Calculated properties

formula & system & method & remark & result \\
\hline
second transition state in the aqueous cleavage of the B-N bond of B(OH)2-NHB(NH2)2 (a cluster model of boron nitride) by HF2⁻ & 3 further explicit waters, etchant at 1 mol/L, associative path; at this point: 2 H transfers & ωB97M-V/SMD//B3LYP-D4 & - & Wiberg bond order (WBO) of the boron–nitrogen bond to the leaving group 0.76; IAO net charge q(B) of the central atom 0.89 e; IAO charge on the leaving N -0.88 e \\
hydroxylated alpha-Al2O3 (0001) carrying 15.3 × 10¹⁴ bridging OH/cm² & band of the C-C stretch of CH bonded to two C and Hf (mixed with the C-C stretch of CH bonded to two C; bend of CH bonded to two C and Hf; the 3rd highest in wavenumber of 4 such; one mode per cell) at the reacting site after the step O-H* + Hf(MeCp)2Me(OMe) → O-Hf(MeCp)2(OMe)* + CH4, 1.4 nm² cell & PBEsol & not checked against measurements; the product may have lower forms; rough, from few k-points & IR intensity per cell summed over both in-plane directions 6.9 km/mol \\